{"formula": "tetragonal SnSiTe", "sg": "P4/nmm", "case": "+0.8% biaxial strain in the (001) plane", "xc": "r²SCAN+rVV10", "strain normal to the (001) plane [%]": -0.684}
{"formula": "tetragonal Sr2HfMnO6", "sg": "P4/mmm", "case": "-1.2% biaxial strain in the (001) plane", "xc": "PBEsol", "remark": "not the ground state", "strain normal to the (001) plane [%]": 0.573}